With transition-state theory on rev-vdW-DF2//r²SCAN+rVV10 (no better than guessing on published processes), we obtain for the initial uptake of bis(cyclopentadienyl)ruthenium after the inhibitor bis(dimethylamino)dimethylsilane (100 Pa; a full layer wherever it stays) on bare TiN(100) versus amorphous SiO2 with 4.1 OH per nm² (precursor at 10 Pa) (remark: this method missed its lab check on sticking probabilities; first steps on ideal surfaces, not a film's selectivity; one patch of a glass that a learned potential made; the limits are for a further step that takes 1 s or no time; the slab has a lower form; this approach missed its lab check on selectivity; uptake on SiO2 may be too high; uptake on TiN(100) is rough) a lower limit of log10 of the uptake rate on TiN(100) over that on SiO2 (150 °C) of 13.9, a lower limit of log10 of the uptake rate on TiN(100) over that on SiO2 (250 °C) of 11.1, a upper limit of log10 of the uptake rate on TiN(100) over that on SiO2 (150 °C) of 18.9 and a upper limit of log10 of the uptake rate on TiN(100) over that on SiO2 (250 °C) of 15.2.